Calculated properties

TiWTaC$_{3}$ [P3m1] was studied in WC, where its V/N equals 10.5 Å^3/atom.
Within PBEsol, TiMoNi [Fmmm] is found to have an electron-phonon resistivity at 300 K of 47.6 μΩ·cm.